Calculated properties

GGA-PBEsol predicts that Zr substituting for La in BaLaAlS4 (P21/m) (1 in 4) has a length of lattice vector a of 6.562 Å, a b-axis length of 6.562 Å, a lattice parameter c of 8.354 Å, a mean dopant–neighbour distance over the 6 closest atoms of 2.653 Å and a relative change in mean atomic volume of -1.849 %.

r²SCAN gives Pt3Au (Cmmm, No. 65) a length of lattice vector a of 5.626 Å, a b-axis length of 8.023 Å and a lattice parameter c of 2.804 Å.

r²SCAN gives a germanium-for-arsenic substitution (site 2 of 2) in In4P2AsSb (Cm, No. 8) (1 in 6) a length of lattice vector a of 7.460 Å, a b-axis length of 4.311 Å, a lattice parameter c of 28.59 Å, a mean dopant–neighbour distance over the 4 closest atoms of 2.594 Å and a relative change in mean atomic volume of -0.198 %.

r²SCAN predicts that MgRh2PtB (P4/mmm, No. 123) has a length of lattice vector a of 4.093 Å and a lattice parameter c of 4.108 Å.